Simulation summary

We ran transition-state theory on optB88-vdW//r2SCAN+rVV10 (no better than guessing on published processes) on the initial uptake of bis(tert-butylimido)bis(dimethylamido)molybdenum after the inhibitor aniline (100 Pa; a layer with a one-molecule gap in each cell wherever it stays) on bare TiN(100) versus amorphous SiO2 with 4.1 OH per nm² (precursor at 10 Pa) (remark: r2SCAN+rVV10 missed its lab check on sticking probabilities; first steps on ideal surfaces, not a film's selectivity; one patch of a glass that a learned potential made; the slab has a lower form; this approach missed its lab check on selectivity; uptake on SiO2 may be too high; uptake on TiN(100) is rough) and found that its log10 of the uptake rate on TiN(100) over that on SiO2 at 150 °C is -22.9, its log10 of the uptake rate on TiN(100) over that on SiO2 at 250 °C is -19.8 and its log10 of the uptake rate on TiN(100) over that on SiO2 at 350 °C is -17.7.

We ran harmonic transition-state theory on r2SCAN+rVV10//rev-vdW-DF2 on the surface reaction Al(C2H5)(acac)(ads) → Al(C2H5)(ads) + acac(ads) on Al/Ir-terminated IrAl(110) (acac: acetylacetonate) (remark: the same calculation in rev-vdW-DF2 missed its lab check on barriers; the saddle has no imaginary mode on a rigid slab; the surface itself rearranges; a much lower path may exist) and found that its log10(k_f/s⁻¹) at 200 °C is -3.3, its log10(k_f/s⁻¹) at 300 °C is -0.4, its log10(k_f/s⁻¹) at 400 °C is 1.7 and its log10 k_b (s⁻¹ per site, unit coverages) at 300 °C is 6.0.

We ran optB88-vdW//rev-vdW-DF2 on SiClF3(ads) → SiF3(ads) + Cl(ads) on Si-terminated C54-phase TiSi2(111) (remark: not checked against measurements) and found that its reaction energy relative to isolated adsorbed species, without coadsorbate interactions is -0.42 eV.

We ran LAK on r2SCAN geometries on an O atom (bonded to 2 In and 1 Ga; 2.46 Å from the defect) at an O vacancy holding two H (charge 0; as two H on metals; the missing O was bonded to 4 In; nearest metals In at 1.9 Å, In at 2.2 Å, In at 2.4 Å, In at 2.4 Å and Ga at 3.4 Å) in amorphous multicomponent oxide with In, Ga and Zn cations in a mole ratio of 3:1:2 (remark: such values missed their lab check; a learned potential made the glass) and found that its ¹⁷O QCC (C_Q) is 3.87 MHz.

When the reaction HfI4 → HfI3* + I* at a full inhibitor layer of butanethiol (bound by BuSH → C4H9S* + ½ H2; 5.7 per nm²), less one molecule per cell, on bare ruthenium(0001) (at a gas pressure of 10 Pa, in a 1.57 nm² simulation cell) is calculated with transition-state theory on optB88-vdW//r2SCAN+rVV10 (remark: not checked against measurements; from a constrained structure, not a true saddle; the final products' energy is unknown; the top may be a constrained point on the way into the layer; with estimated vibrations), the lg(r_net / s⁻¹) per site, competing pathways excluded, T = 150 °C is -32.0, the lg(r_net / s⁻¹) per site, competing pathways excluded, T = 250 °C is -26.2 and the lg(r_net / s⁻¹) per site, competing pathways excluded, T = 350 °C is -22.2.

When an unsupported (111) film with a thickness of 1.78 nm, made of iridium (Ir) [No. 225] (8 layers of atoms, upper face decorated with ordered fluorine adatoms (7.8 nm⁻²), J ∥ [1-21], T = 300 K) is calculated with PBEsol on rescaled r2SCAN geometries (remark: not checked against measurements), the width-normalized ballistic conductance at ΔE_F = -0.2 eV is 35.9 G₀/nm, the width-normalized ballistic conductance at ΔE_F = -0.1 eV is 35.0 G₀/nm, the width-normalized ballistic conductance at ΔE_F = +0.1 eV is 34.0 G₀/nm and the width-normalized ballistic conductance at ΔE_F = +0.2 eV is 34.5 G₀/nm.

When the gas-phase dissociative ionization e⁻ + ReO2(OMe) → ReO(OMe)⁺ + O + 2 e⁻ is calculated with PBE0-D3(BJ)//ωB97X-D3(BJ) (remark: not checked against measurements), the thermochemical onset at 0 K is 14.76 eV.

We ran r2SCAN+rVV10 on an orthorhombic (Pca2_1) Hf0.5Zr0.5O2(111) ferroelectric capacitor with Ru(0001) electrodes at zero bias (6 cation planes thick, ordered alloy, hcp Ru strained to fit the film, abrupt single-domain model, polarization counted from cubic fluorite, polarized from bottom to top, with one O vacancy just under cation plane 2 from the bottom (by its place in the cubic fluorite), on a site that is fourfold in the bulk, one per 45 Å², neutral cell) (remark: not checked against measurements) and found that its uncorrected E_vac relative to O2 at 0 K is 6.25 eV, its Bader electron transfer ΔN (defect → bottom-electrode atoms) is 0.44 and its defect-induced Bader electron gain of the top electrode's own atoms is 0.14.

When the gas-phase dissociative ionization e⁻ + Ge(SiCl3)Cl3 → GeCl3 + SiCl3⁺ + 2 e⁻ is calculated with PBE0-D3(BJ)//ωB97X-D3(BJ) (remark: not checked against measurements), the thermochemical onset at 0 K is 10.78 eV.

We ran scalar-relativistic CCSD(T) on a two-atom system of uncharged N and Sr in free space (lowest state found, impact parameter b = 0, vs. E_cm) (remark: not checked against measurements) and found that its closest-approach distance at 3000 eV is 0.2634 Å.

When V_S + V_S (adjacent, same plane) in freestanding 1L GaS is calculated with dielectric-dependent range-separated hybrid r2SCAN (remark: such values missed their lab check), the (0/−) level relative to the valence band maximum is 2.45 eV, the (0/−) level's depth below the conduction band minimum is 1.85 eV, the position of the 0/-1 defect transition level relative to E_vac is -4.89 eV, the (−/2−) level relative to the valence band maximum is 3.52 eV, the (−/2−) level's depth below the conduction band minimum is 0.77 eV and the position of the -1/-2 defect transition level relative to E_vac is -3.81 eV.

We ran r2SCAN-D4/SMD//B3LYP-D4 on the aqueous reaction H3PO4 + Si(OH)3(OB(OH)2) → Si(OH)3(OP(O)(OH)2) + B(OH)3 (undissociated molecules at 1 mol/L in pure water, no explicit solvent) (remark: checked against only a few measurements) and found that its G(products) − G(reactants) at 25 °C is -2.9 kJ/mol.

When a two-atom system of uncharged Be and Sr in free space (lowest-lying electronic state obtained) is calculated with scalar-relativistic r2SCAN, the E_HOMO at R = 2.4 Å is -3.25 eV, the E_HOMO at R = 2.6 Å is -3.00 eV, the E_HOMO at R = 2.8 Å is -3.29 eV and the E_HOMO at R = 3 Å is -3.37 eV.

When Zn on Al's site in α-Al2O3 [R-3c] (charge +1, spin 1, about C3 symmetry, nucleus: Al with 6 O at 1.84 to 1.98 Å, 1.9 Å from the atom with the most spin, mean of 3 alike) is calculated with HSE06 (remark: the isotropic part lacks core polarization), the smallest-magnitude principal component of A(²⁷Al) is -5.44 MHz, the intermediate-magnitude principal value of the ²⁷Al hyperfine tensor is -7.21 MHz and the aluminum-27 A-tensor principal value with the largest magnitude is -7.46 MHz.

When anatase TiO2 co-doped with 1 Al on Ti and 1 F on O sites per 16 formula units (zero-stress geometry in Pm, lowest-energy atomic arrangement found, directions of the perfect anatase cell, taking a ≤ b) is calculated with PBEsol on r2SCAN+rVV10 geometries (remark: not checked against measurements), the average Born effective charge of O along the a axis is -3.09 e, the ⟨Z*_bb⟩ of O is -3.21 e, the mean Z*_cc(O) is -2.74 e, the average Born effective charge of F along the a axis is -2.24 e, the ⟨Z*_bb⟩ of F is -0.87 e and the mean Z*_cc(F) is -1.60 e.

We ran r2SCAN+rVV10 on polar orthorhombic (Pca21) ZrO2 with Ge on 6.25% of the cation sites ((111) film at -1% biaxial strain, one quasi-random Zr30Ge2O64 cell, uniform polarization reversal through the tetragonal structure) (remark: not checked against measurements) and found that its energy offset of the reversed-polarization state from the starting state, without dopant migration is 4.3 meV per formula unit, its ferroelectric polarization P_s along c, half of the total reversal 2P_s is 45.4 μC cm⁻² and its spontaneous polarization P_s perpendicular to the film plane is 26.9 μC cm⁻².

We ran r2SCAN ΔSCF on C_i in monoclinic hafnium oxide (charge +2, atom: C with 2 O at 1.32 to 1.34 Å and 2 Hf at 2.35 to 2.62 Å, part of the defect) (remark: such values missed their lab check) and found that its initial-state component of the C 1s XPS chemical shift, referenced to the carbon interstitial in the +4 charge state is -3.06 eV.

We ran PBE0-D3(BJ)//ωB97X-D3(BJ) on an intermediate of the gas-phase oxidative addition IrCl3 + H2 → IrH2Cl3 (triplet, with both the old and the new bonds) (remark: not checked against measurements; strong spin-orbit coupling is left out) and found that its enthalpy relative to the separated reactants at 298 K is -71.7 kJ/mol.

When LaMgAg [No. 189] (r²SCAN geometry) is calculated with r2SCAN with spin–orbit coupling, the ρλ along the a axis at constant λ is 22.8 ×10⁻¹⁶ Ω m², the product of bulk resistivity and electron mean free path for current along c, with constant mean free path is 11.2 ×10⁻¹⁶ Ω m² and the ρλ (constant λ, from direction-averaged σ) is 17.0 ×10⁻¹⁶ Ω m².

We ran harmonic transition-state theory on RPBE//rev-vdW-DF2 on AlH2I* → AlH2* + I* on the Al-terminated Al3Ti(110) surface and found that its log10(k_f/s⁻¹) at 200 °C is 10.3, its log10(k_f/s⁻¹) at 300 °C is 10.8, its log10(k_f/s⁻¹) at 400 °C is 11.1, its log10 k_b (s⁻¹ per site, unit coverages) at 300 °C is 11.6 and its log₁₀ of the surface reaction probability per collision from the gas phase at 300 °C is 0.0.

When Cu dissolved interstitially in low-k organosilicate glass (SiCOH) with two CH3 groups for every three Si (charge q = +1, E_F − E_VBM = E_g/2, mean of the per-cell minimum-energy sites) is calculated with r²SCAN (remark: not checked against measurements; the glass is a bond-switching model), the dissolution energy relative to bulk Cu is 2.23 eV and the solution energy referenced to the isolated Cu atom is -1.67 eV.

We ran r2SCAN with semicore states on an O atom (bonded to 1 In and 2 Ga at 1.83 to 2.19 Å) in amorphous In-Ga-Zn oxide (In:Ga:Zn = 1:3:2) (defect-free, quenched sample 4) (remark: such values missed their lab check; a learned potential made the glass) and found that its ¹⁷O QCC (C_Q) is 5.63 MHz.

We ran HISS on O at an interstitial site in amorphous In-Ga-Zn oxide (In:Ga:Zn = 1:2:1 at. ratio) (at a site where it rests at charge 0 as a peroxide ion, with O bonded to Zn at 2.08 Å, Ga at 2.17 Å, In at 2.22 Å, and O bonded to Ga at 2.12 Å, In at 2.18 Å) (remark: a learned potential made the glass; not checked against measurements, and a related check on crystals missed; a single hole may be bound too weakly; one site in one model; a lower form of another sort isn't counted) and found that its correlation energy U is -1.46 eV.

When the reaction Sr-O + H2O → Sr-OH + H-O of one molecule with one Sr-O bond in SrTiO3 (amorphous) (3-bond average, typical sites) is calculated with r2SCAN+rVV10 (remark: this method missed its lab check on reaction energies; a learned potential made the glass; the search is unsure in glasses with a metal; at some sites the attacked bond doesn't fully break), the reaction energy relative to the gas-phase molecule and the pristine glass (negative = exothermic) is -0.18 eV.